Computed values

crystal; case; method; remark; lower bound on the uptake rate on Cu(111) relative to that on HfO2 at 150 °C, as log10; lower bound on the uptake rate on Cu(111) relative to that on HfO2 at 250 °C, as log10; upper limit of log10(R_Cu(111)/R_HfO2) for uptake at 150 °C; upper limit of log10(R_Cu(111)/R_HfO2) for uptake at 250 °C
bare Cu(111) as against amorphous HfO2 with 6.7 × 10¹⁴ OH/cm²; "initial uptake of trichloro(cyclopentadienyl)hafnium after the inhibitor (dimethylamino)trimethylsilane (100 Pa; a layer with a one-molecule gap in each cell wherever it stays), precursor at 10 Pa"; transition-state theory on optB88-vdW//r2SCAN+rVV10 (no better than guessing on published processes); "r2SCAN+rVV10 missed its lab check on sticking probabilities; first steps on ideal surfaces, not a film's selectivity; one patch of a glass that a learned potential made; the limits are for a further step that takes 1 s or no time; this approach missed its lab check on selectivity; uptake on HfO2 is rough"; -8.9; -7.3; 2.4; 3.0